- orthorhombic Fe3Zn (Immm, #71): MACE-MPA-0 (machine-learned potential) volume 12 Å^3/atom